When Co₂ZnSi (cobalt zinc silicide) (No. 123) is calculated with r2SCAN meta-GGA, the principal plasma energy ratio ħω_p,mid/ħω_p,max is 0.94, the α_sol (flat surface) is 46 %, the light transmittance τ_v of a layer of thickness 200 nm under daylight illumination is 0.00 %, the plasmonic figure of merit −ε′/ε″ at 555 nm is 0.12, the reflectivity at 555 nm is 52 % and the polarization-dependent reflectance difference (555 nm) is 6 points.

When Na2USe3 (C2/m) is calculated with r²SCAN+U, the bulk modulus K is 34 GPa.

When RbScO₂ (rubidium scandium oxide) (No. 166) is calculated with an optimally tuned hybrid (PBE-based, with a spin-orbit correction), the excess of the minimum direct energy gap over E_g as predicted by the optimally tuned hybrid is 0.43 eV.

We ran r²SCANh on BaGe2O5 (C2/c) and found that its formation energy is -2.17 eV per atom.

When intermetallic Nb₄Ni₅Sn₅ (No. 82) is calculated with r2SCAN meta-GGA, the bulk modulus K is 138 GPa.

We ran r2SCAN meta-GGA on the (11-20) surface of In3CrF6 (R-3) (remark: perhaps lowered by a distortion) and found that its surface energy is 0.18 J m-2.

When ordered Ba₀.₅Ca₀.₅HfO₃ (No. 107) is calculated with r²SCAN+rVV10, the average volume per atom is 14.1 Å³ per atom.

We ran r²SCAN+U+rVV10 on Mn₂Li₂Si₂O₇ (No. 40) and found that its volumetric mass density is 3.47 g/cm^3 and its energy relative to competing phases is 32 meV atom⁻¹.

When BeAg₂SiSe₄ (No. 82) is calculated with a photodiode's simulation (drift-diffusion, with HSE06's gap and carriers and r²SCAN's spectrum), the efficiency-bandwidth product is 0.00 GHz.

When the (111) facet of CaHo₂ZrN₄ (calcium holmium zirconium nitride) (No. 42) is calculated with r2SCAN meta-GGA, the surface energy is 1.48 J m-2.

When BaHfB₂O₆ (No. 148) is calculated with r2SCAN meta-GGA, the shear modulus is 43 GPa and the Young's modulus is 113 GPa.

When the (011) surface of RhAs (Pnma) is calculated with DFT (PBEsol), the work function is 4.84 eV.

We ran DFT (PBEsol) on an intermetallic CaNiIn₄(100) slab (No. 63) (without spin polarization) and found that its work function is 4.03 eV.

We ran HSE06 hybrid DFT on defect chalcopyrite zinc indium telluride and found that its HSE06 minimum same-k energy spacing from the lowest conduction band to the next near the conduction band minimum (up to 5 eV) is 0.29 eV.

We ran r2SCAN meta-GGA on intermetallic Mg₆Pd (No. 63) and found that its volumetric mass density is 2.91 g/cm^3, its energy relative to competing phases is 6 meV atom⁻¹, its cohesion energy is 2.30 eV per atom and its DOS at the Fermi level is 0.35 per eV per atom.

We ran r²SCAN+rVV10 on the (11-20) surface of Bi3In3Se8 (R-3m) and found that its surface energy is 0.35 J m-2.